AlZnCo2Ru2Ti2 (space group P-4m2, no. 115) / r2SCAN / formation energy: -0.53 eV per atom
PuF3 (space group P6_3/mmc, no. 194), +2.4% uniaxial strain along [11-20], other dimensions held / HSE06 / calculated band gap: 3.72 eV
CuC2N3 (space group Cmcm, no. 63), -1% uniaxial strain along [001] / rev-vdW-DF2 / energy relative to the unstrained structure: 0.344 meV/atom / longitudinal stress in uniaxial tension (+) or compression (−): -0.672 GPa
WV8 (space group I4/mmm, no. 139) / HSE06 / mean density of states in a window of roughly ±0.2 eV centred on EF: 1.058 states/eV per atom
NbSiC2 (space group R3m) / r2SCAN-L / mean density of states in a window of roughly ±0.2 eV centred on EF: 0.482 states/eV per atom / Fermi velocity averaged over the Fermi surface: 3.124 10⁵ m/s
SrPbGe2O6 (space group Fm-3m) / RPA@r2SCAN / formation energy: -2.01 eV per atom
LiH3N3C3Se3Cl (space group R3m) / rev-vdW-DF2 / average volume per atom: 18.0 Å³ per atom
Lu2CCl2 (space group R-3m, no. 166), +1% uniaxial strain along [1-100] / TASK (remark: doubtful) / effective mass of electrons: 0.52 m_0
μ-Ni6Nb7, +2% uniaxial strain along [1-100] / EV93 / mean density of states in a window of roughly ±0.4 eV centred on EF: 1.070 states/eV per atom
Cs2MoBr5I (space group I4mm) / r2SCAN / average volume per atom: 37.4 Å³ per atom
In2MgTe4 (space group I422, no. 97), at 4 GPa / PBEsol+D3 / average volume per atom: 27.8 Å³ per atom
Na2Se (space group Pn-3m, no. 224) / AM05 / calculated band gap: 1.61 eV